Computed values

At the rev-vdW-DF2 level, Al(CH$_{3}$)$_{2}$Cl adsorbed on the PF$_{3}$-precovered (3.0 nm⁻²), Al/Rh-terminated RhAl(110) surface (periodic surface cell of 1.01 square nanometres) shows a d$_{min}$(Al–Rh), adsorbate Al to surface Rh of 2.52 Å, a shortest bond from adsorbate Al to surface Al of 2.91 Å, a d$_{min}$(C–Rh), adsorbate C to surface Rh of 2.24 Å, a d$_{min}$(Cl–Al), adsorbate Cl to surface Al of 2.55 Å, a r$_{max}$(Al–C), adsorbate-internal bonds of 2.42 Å and an Al–Cl bond length in the adsorbate of 2.27 Å.